DFT results

According to HSE06 ΔSCF on r²SCAN geometries, an O atom (of a hydroxyl; neighbours Zn at 2.04 Å (which has 4 O), Zn at 2.11 Å (4 O), In at 2.30 Å (5 O); H at 0.991 Å; 0.99 Å from the defect) at an O vacancy holding two H (charge +2; as one H on metal and a hydroxyl; the missing O was bonded to 2 In and 1 Zn; nearest metals In at 2.0 Å, In at 2.1 Å, Zn at 2.3 Å, In at 3.2 Å and Zn at 3.3 Å) in amorphous phase of In-Ga-Zn-O with 5:1:3 cation stoichiometry (remark: a learned potential made the glass; without the cell's charged background, about 0.2 eV higher per unit of positive charge) has a core-level O 1s binding-energy shift (relative to its element's mean in the defect-free film) of 1.47 eV.

At the HSE06 ΔSCF on r²SCAN geometries level, an O atom (neighbours Ga at 1.82 Å (which has 4 O), In at 2.06 Å (5 O), Zn at 2.11 Å (5 O)) in amorphous phase of In-Ga-Zn-O with 4:2:3 cation stoichiometry (defect-free, quenched sample 6) (remark: not checked against measurements; a learned potential made the glass) shows a core-level O 1s binding-energy shift (relative to its element's mean in the defect-free film) of -0.43 eV.